Calculated properties

With r2SCAN meta-GGA, we obtain for a neutral As vacancy in SrFe2As2 (I4/mmm) (As-rich) a formation energy of 3.33 eV.